First-principles data

Q: What does r2SCAN+rVV10 give for MgHgSe2 (P-4m2)?
A: The one-dimensional rms displacement of Mg atoms at 298 K is 0.145 Å, the one-dimensional rms displacement of Hg atoms at 298 K is 0.195 Å and the one-dimensional rms displacement of Se atoms at 298 K is 0.144 Å.

Q: What does r2SCAN meta-GGA give for ordered Mg₀.₅Cd₀.₅SiAs₂ (I-4)?
A: The one-dimensional rms displacement of Mg atoms at 298 K is 0.115 Å, the one-dimensional rms displacement of Cd atoms at 298 K is 0.120 Å, the one-dimensional rms displacement of Si atoms at 298 K is 0.089 Å and the one-dimensional rms displacement of As atoms at 298 K is 0.094 Å.

Q: What does r2SCAN+U give for anhydrous chrome alum (P-3)?
A: The one-dimensional rms displacement of K atoms at 298 K is 0.150 Å, the one-dimensional rms displacement of Cr atoms at 298 K is 0.078 Å, the one-dimensional rms displacement of S atoms at 298 K is 0.081 Å and the one-dimensional rms displacement of O atoms at 298 K is 0.110 Å.

Task: estimate the r2SCAN meta-GGA result for calcium metaniobate (Pbcn).
Answer: one-dimensional rms displacement of Ca atoms at 298 K 0.084 Å, one-dimensional rms displacement of Nb atoms at 298 K 0.065 Å and one-dimensional rms displacement of O atoms at 298 K 0.087 Å

Q: What does r2SCAN meta-GGA give for PbCuP₂O₇ (P2₁/c)?
A: The one-dimensional rms displacement of Pb atoms at 298 K is 0.104 Å, the one-dimensional rms displacement of Cu atoms at 298 K is 0.086 Å, the one-dimensional rms displacement of P atoms at 298 K is 0.075 Å and the one-dimensional rms displacement of O atoms at 298 K is 0.101 Å.

Task: estimate the r2SCAN meta-GGA result for GdCuO₂ (R-3m).
Answer: one-dimensional rms displacement of Gd atoms at 298 K 0.085 Å, one-dimensional rms displacement of Cu atoms at 298 K 0.113 Å and one-dimensional rms displacement of O atoms at 298 K 0.085 Å

Task: estimate the r2SCAN meta-GGA result for β-yttrium trialuminide.
Answer: one-dimensional rms displacement of Y atoms at 298 K 0.070 Å and one-dimensional rms displacement of Al atoms at 298 K 0.086 Å

Q: What does r2SCAN meta-GGA give for double perovskite Cs₂NaBiF₆?
A: The one-dimensional rms displacement of Cs atoms at 298 K is 0.137 Å, the one-dimensional rms displacement of Na atoms at 298 K is 0.116 Å, the one-dimensional rms displacement of Bi atoms at 298 K is 0.099 Å and the one-dimensional rms displacement of F atoms at 298 K is 0.171 Å.

Q: What does r2SCAN meta-GGA give for ordered Ba₀.₅Sr₀.₅MoO₄ (I-4m2)?
A: The one-dimensional rms displacement of Ba atoms at 298 K is 0.110 Å, the one-dimensional rms displacement of Sr atoms at 298 K is 0.115 Å, the one-dimensional rms displacement of Mo atoms at 298 K is 0.108 Å and the one-dimensional rms displacement of O atoms at 298 K is 0.150 Å.

Task: estimate the r2SCAN+U result for ordered Na₁.₅Li₁.₅FeF₆ (Ia-3d).
Answer: one-dimensional rms displacement of Na atoms at 298 K 0.129 Å, one-dimensional rms displacement of Li atoms at 298 K 0.118 Å, one-dimensional rms displacement of Fe atoms at 298 K 0.091 Å and one-dimensional rms displacement of F atoms at 298 K 0.119 Å

Task: estimate the r2SCAN+rVV10 result for Ba₄SbAsO (I4mm).
Answer: one-dimensional rms displacement of Ba atoms at 298 K 0.134 Å, one-dimensional rms displacement of Sb atoms at 298 K 0.111 Å, one-dimensional rms displacement of As atoms at 298 K 0.116 Å and one-dimensional rms displacement of O atoms at 298 K 0.112 Å

Task: estimate the r2SCAN meta-GGA result for Mn₅SiB₂ (I4/mcm).
Answer: one-dimensional rms displacement of Mn atoms at 298 K 0.059 Å, one-dimensional rms displacement of Si atoms at 298 K 0.060 Å and one-dimensional rms displacement of B atoms at 298 K 0.067 Å

Q: What does r2SCAN meta-GGA give for Sr4MgSi2N6 (Fddd)?
A: The one-dimensional rms displacement of Sr atoms at 298 K is 0.088 Å, the one-dimensional rms displacement of Mg atoms at 298 K is 0.082 Å, the one-dimensional rms displacement of Si atoms at 298 K is 0.067 Å and the one-dimensional rms displacement of N atoms at 298 K is 0.088 Å.

Task: estimate the r2SCAN meta-GGA result for YCuOTe (P4/nmm).
Answer: one-dimensional rms displacement of Y atoms at 298 K 0.081 Å, one-dimensional rms displacement of Cu atoms at 298 K 0.152 Å, one-dimensional rms displacement of O atoms at 298 K 0.084 Å and one-dimensional rms displacement of Te atoms at 298 K 0.105 Å

Q: What does r2SCAN+U give for Mn₂(HPO₃)F₂ (Pnma)?
A: The one-dimensional rms displacement of Mn atoms at 298 K is 0.090 Å, the one-dimensional rms displacement of H atoms at 298 K is 0.159 Å, the one-dimensional rms displacement of P atoms at 298 K is 0.083 Å, the one-dimensional rms displacement of O atoms at 298 K is 0.104 Å and the one-dimensional rms displacement of F atoms at 298 K is 0.113 Å.

Task: estimate the r2SCAN meta-GGA result for caesium chlorate (R3m).
Answer: one-dimensional rms displacement of Cs atoms at 298 K 0.157 Å, one-dimensional rms displacement of Cl atoms at 298 K 0.144 Å and one-dimensional rms displacement of O atoms at 298 K 0.179 Å

Task: estimate the r2SCAN+rVV10 result for niobium oxide trichloride (P-42₁m).
Answer: one-dimensional rms displacement of Nb atoms at 298 K 0.114 Å, one-dimensional rms displacement of O atoms at 298 K 0.135 Å and one-dimensional rms displacement of Cl atoms at 298 K 0.149 Å

Task: estimate the r2SCAN meta-GGA result for La₂ScInO₆ (P2₁/c).
Answer: one-dimensional rms displacement of La atoms at 298 K 0.074 Å, one-dimensional rms displacement of Sc atoms at 298 K 0.064 Å, one-dimensional rms displacement of In atoms at 298 K 0.061 Å and one-dimensional rms displacement of O atoms at 298 K 0.087 Å

Task: estimate the r2SCAN meta-GGA result for KMoSbO₅ (P2₁/c).
Answer: one-dimensional rms displacement of K atoms at 298 K 0.144 Å, one-dimensional rms displacement of Mo atoms at 298 K 0.108 Å, one-dimensional rms displacement of Sb atoms at 298 K 0.106 Å and one-dimensional rms displacement of O atoms at 298 K 0.148 Å

Task: estimate the r2SCAN meta-GGA result for Ca3NbN3 (Cmcm).
Answer: one-dimensional rms displacement of Ca atoms at 298 K 0.085 Å, one-dimensional rms displacement of Nb atoms at 298 K 0.066 Å and one-dimensional rms displacement of N atoms at 298 K 0.092 Å

Task: estimate the r2SCAN meta-GGA result for HfFeRuSn (F-43m).
Answer: one-dimensional rms displacement of Hf atoms at 298 K 0.055 Å, one-dimensional rms displacement of Fe atoms at 298 K 0.063 Å, one-dimensional rms displacement of Ru atoms at 298 K 0.056 Å and one-dimensional rms displacement of Sn atoms at 298 K 0.059 Å

Q: What does r2SCAN meta-GGA give for CeHf₃O₈ (P-1)?
A: The one-dimensional rms displacement of Ce atoms at 298 K is 0.061 Å, the one-dimensional rms displacement of Hf atoms at 298 K is 0.060 Å and the one-dimensional rms displacement of O atoms at 298 K is 0.080 Å.

Task: estimate the r2SCAN+rVV10 result for Cu2ZnMnTe4 (I-42m).
Answer: one-dimensional rms displacement of Cu atoms at 298 K 0.150 Å, one-dimensional rms displacement of Zn atoms at 298 K 0.152 Å, one-dimensional rms displacement of Mn atoms at 298 K 0.144 Å and one-dimensional rms displacement of Te atoms at 298 K 0.138 Å

Task: estimate the r2SCAN+rVV10 result for La₃TiSb₅ (P6₃/mcm).
Answer: one-dimensional rms displacement of La atoms at 298 K 0.090 Å, one-dimensional rms displacement of Ti atoms at 298 K 0.089 Å and one-dimensional rms displacement of Sb atoms at 298 K 0.088 Å

Task: estimate the r2SCAN meta-GGA result for K₃GeO₃(NH₂) (P-1).
Answer: one-dimensional rms displacement of K atoms at 298 K 0.135 Å, one-dimensional rms displacement of Ge atoms at 298 K 0.100 Å, one-dimensional rms displacement of O atoms at 298 K 0.130 Å, one-dimensional rms displacement of N atoms at 298 K 0.134 Å and one-dimensional rms displacement of H atoms at 298 K 0.175 Å

Task: estimate the r2SCAN meta-GGA result for huntite-type YGa3(BO3)4 (R32).
Answer: one-dimensional rms displacement of Y atoms at 298 K 0.078 Å, one-dimensional rms displacement of Ga atoms at 298 K 0.063 Å, one-dimensional rms displacement of B atoms at 298 K 0.069 Å and one-dimensional rms displacement of O atoms at 298 K 0.083 Å

Q: What does r2SCAN meta-GGA give for ordered Hg₀.₂₅Zn₀.₇₅S (Pmn2₁)?
A: The one-dimensional rms displacement of Hg atoms at 298 K is 0.136 Å, the one-dimensional rms displacement of Zn atoms at 298 K is 0.109 Å and the one-dimensional rms displacement of S atoms at 298 K is 0.098 Å.

Q: What does r2SCAN+U+rVV10 give for molybdenum(III) chloride (P-31c)?
A: The one-dimensional rms displacement of Mo atoms at 298 K is 0.112 Å and the one-dimensional rms displacement of Cl atoms at 298 K is 0.132 Å.

Task: estimate the r2SCAN meta-GGA result for Sc5Pd4Si6 (Immm).
Answer: one-dimensional rms displacement of Sc atoms at 298 K 0.075 Å, one-dimensional rms displacement of Pd atoms at 298 K 0.071 Å and one-dimensional rms displacement of Si atoms at 298 K 0.072 Å

Q: What does r2SCAN meta-GGA give for Cu₂(PO₄)F (C2/c)?
A: The one-dimensional rms displacement of Cu atoms at 298 K is 0.096 Å, the one-dimensional rms displacement of P atoms at 298 K is 0.064 Å, the one-dimensional rms displacement of O atoms at 298 K is 0.089 Å and the one-dimensional rms displacement of F atoms at 298 K is 0.111 Å.

Q: What does r2SCAN meta-GGA give for PtSbS (P2₁3)?
A: The one-dimensional rms displacement of Pt atoms at 298 K is 0.084 Å, the one-dimensional rms displacement of Sb atoms at 298 K is 0.082 Å and the one-dimensional rms displacement of S atoms at 298 K is 0.092 Å.

Task: estimate the r2SCAN+U result for Zn₂CoWO₆ (R3).
Answer: one-dimensional rms displacement of Zn atoms at 298 K 0.107 Å, one-dimensional rms displacement of Co atoms at 298 K 0.073 Å, one-dimensional rms displacement of W atoms at 298 K 0.062 Å and one-dimensional rms displacement of O atoms at 298 K 0.083 Å